| crystal | case | theory | remark | Bader partial charge on the reacting C atom in the transition-state structure [e] |
|---|---|---|---|---|
| bare Ru(0001) surface | reaction Ru(tmm)(CO)3 → Ru(tmm)(CO)2* + CO* (Ru(tmm)(CO)3 = tricarbonyl(trimethylenemethane)ruthenium) at a full inhibitor layer of bis(dimethylamino)dimethylsilane (bound by SiMe2(NMe2)2 → SiC6H17N2* + ½ H2; 1.9 per nm²), 1.57 nm² cell | r2SCAN+rVV10 | the inhibitors move aside, over an unknown barrier | 0.78 |